| Compound | Symmetry | Case | Method | Result |
|---|---|---|---|---|
| Pb$_3$S$_2$Se | C2/c, #15 | (001) in-plane biaxial strain of -1.6% | GGA-PBEsol | lowest optical phonon at the zone centre (negative if imaginary) 42.77 cm⁻¹ |
| LiFeO$_3$ | R$\bar{3}$, #148 | - | HSE06 hybrid DFT | volume 9.3 Å³/atom |
| Gd$_2$Co$_2$Si$_3$Ge$_3$ | C2, #5 | - | MACE-MPA-0 (machine-learned potential) | shear modulus (Hill average) 62.88 GPa; Young's modulus (Hill average) 161.6 GPa; highest zone-centre vibration of the computed cell 383.1 cm⁻¹; energy of mixing from GdCoSi3 and GdCoGe3 in the I4mm structure 21.24 meV/atom; Poisson's ratio (Hill average) 0.285; longitudinal speed of sound in a polycrystal 5.389 km/s |
| TaCu3 | Pm-3m | on the lattice of VCu3 | WC | density of states within about 0.2 eV of the Fermi level 1.439 states/eV per atom; mean Fermi velocity 2.462 10⁵ m/s |